First-principles data

ordered AuAsSe0.5S0.5 (Pc) by rev-vdW-DF2 (remark: doubtful: the cell and its end members may not have kept one structure) -> E_mix (ref. AuAsS and AuAsSe, both Pca21) 1.143 meV/atom
ZnSiO3 (Amm2) by HSE06+BSE -> n at 589 nm including e–h interaction 1.686 [expt.: ZnSiO3 (amorphous): refractive index = 1.65 (at 589 nm)]